- TaLuSe4 in P2/c, #13, -2% uniaxial strain along [010]: HSE06 lowest ω_opt(Γ) (< 0 if imaginary) 50.51 cm⁻¹
- In2B6N5P3 in P3m1, #156: PET-OMat-S (machine-learned potential) V/N 10.6 Å³ per atom